reduced-density amorphous InGaZnO4 (ρ = 5.24 g cm⁻³), Zn atom (bonded to 4 O; 2.71 Å from the defect) at an O vacancy holding one H (charge +1; as H on metal; the missing O was bonded to 1 In, 1 Ga and 1 Zn; nearest metals Zn at 1.9 Å, In at 2.2 Å, Zn at 2.7 Å, Ga at 2.9 Å and In at 3.2 Å) / LAK on r2SCAN geometries (remark: such values missed their lab check; a learned potential made the glass) / quadrupole coupling C_Q of ⁶⁷Zn: 21.5 MHz
amorphous In-Zn mixed oxide with a molar In-to-Zn ratio of 1:3, Zn atom (bonded to 4 O at 1.96 to 2.17 Å), defect-free quenched configuration #4 / r2SCAN with semicore states (remark: such values missed their lab check; a learned potential made the glass) / quadrupole coupling C_Q of ⁶⁷Zn: 25.1 MHz
amorphous In-Ga-Zn oxide (In:Ga:Zn = 1:1:4), Zn atom (bonded to 5 O; 2.99 Å from the defect) at interstitial H (charge -1; as a hydroxyl; nearest metals Zn at 2.5 Å, In at 2.5 Å, Zn at 2.6 Å, Zn at 2.6 Å and In at 2.7 Å) / r²SCAN (remark: such values missed their lab check; a learned potential made the glass; it may ionize in a larger cell; metals trap two of the electrons, and in HSE06 such forms are almost never as stable as charge +1; includes a lasting rearrangement of the glass; the sign means little, as η is near 1) / quadrupole coupling C_Q of ⁶⁷Zn: 20.7 MHz / field-gradient asymmetry η: 0.96
amorphous mixed oxide of indium, gallium and zinc in the atomic proportions 1:1:2, Zn atom (bonded to 4 O; 2.43 Å from the defect) at interstitial H (charge -1; as a hydroxyl; nearest metals Zn at 2.4 Å, Zn at 2.5 Å, In at 2.7 Å, Zn at 2.8 Å and Zn at 3.3 Å) / HSE06 on r2SCAN geometries (remark: such values missed their lab check; a learned potential made the glass; metals trap two of the electrons, and in HSE06 such forms are almost never as stable as charge +1; includes a lasting rearrangement of the glass) / quadrupole coupling C_Q of ⁶⁷Zn: 18.3 MHz
amorphous mixed oxide of indium, gallium and zinc in the atomic proportions 4:2:3, Zn atom (bonded to 4 O; 3.64 Å from the defect) at an O vacancy (charge 0; the missing O was bonded to 2 In and 2 Ga; nearest metals Ga at 1.5 Å, Ga at 1.9 Å, In at 2.4 Å, In at 2.5 Å and Zn at 3.5 Å) / LAK on r2SCAN geometries (remark: such values missed their lab check; a learned potential made the glass; it may ionize in a larger cell) / quadrupole coupling C_Q of ⁶⁷Zn: -24.7 MHz
amorphous mixed oxide of indium, gallium and zinc in the atomic proportions 1:3:6, Zn atom (bonded to 5 O; to 4 O without the defect; 3.00 Å from the defect) at an O vacancy (charge 0; the missing O was bonded to 2 Ga and 1 Zn; nearest metals Ga at 1.3 Å, Ga at 1.3 Å, Zn at 3.0 Å, Zn at 3.0 Å and Zn at 3.5 Å) / LAK on r2SCAN geometries (remark: such values missed their lab check; a learned potential made the glass; includes a lasting rearrangement of the glass) / quadrupole coupling C_Q of ⁶⁷Zn: 18.4 MHz